DFT results

At the RPBE + dilute-defect thermodynamics level, interstitial Ru in RuSi (ruthenium monosilicide) [Pm-3m, cubic] (Ru-Ru dumbbell on Ru's site, oriented about ⟨110⟩) (remark: not checked against measurements) shows an effective formation energy at 300 °C in the stoichiometric crystal of 7.44 eV, an effective defect formation energy E_f,eff from the local Arrhenius slope of concentration at 300 °C, off-stoichiometric with 0.2 at.% excess Ru of 6.78 eV and an effective defect formation energy E_f,eff from the local Arrhenius slope of concentration at 300 °C, off-stoichiometric with 0.2 at.% excess Si of 8.10 eV.
At the RPBE + dilute-defect thermodynamics level, a Ta vacancy defect in TaSi2 (tantalum disilicide) [P6222, hexagonal] (remark: the same calculation in r2SCAN missed its lab check on diffusion in compounds) shows an effective formation energy at 300 °C in the stoichiometric crystal of 1.77 eV, an effective defect formation energy E_f,eff from the local Arrhenius slope of concentration at 300 °C, off-stoichiometric with 0.2 at.% excess Si of 0.00 eV and an effective defect formation energy E_f,eff from the local Arrhenius slope of concentration at 300 °C, off-stoichiometric with 0.2 at.% excess Ta of 3.83 eV.